First-principles data

Formula, Symmetry, Theory, Fermi-level density of states [per eV per atom]
Pd7GaTe2, I4/mmm, r2SCAN, 0.46